First-principles data

crystal	system	method	remark	result
amorphous Ga-Zn oxide (Ga:Zn = 1:2)	Zn atom (bonded to 2 O and 2 H; to 3 O without the defect; 1.55 Å from the defect) at an O vacancy holding two H (charge 0; as two H on metals; the missing O was bonded to 4 Zn; nearest metals Zn at 1.6 Å, Zn at 1.8 Å, Zn at 2.3 Å, Zn at 2.6 Å and Zn at 3.4 Å)	LAK on r2SCAN geometries	such values missed their lab check; a learned potential made the glass; the sign means little, as η is near 1	⁶⁷Zn NMR quadrupolar coupling parameter C_Q 15.4 MHz
monoclinic zirconium(IV) oxide	zirconium-site osmium, charge +2, spin 1, about C1 symmetry, nucleus: Zr with 7 O at 2.04 to 2.27 Å, 3.46 Å from the atom with the most spin	PBEsol on HSE06 geometries	not checked against measurements	⁹¹Zr quadrupole coupling constant C_Q -27.5 MHz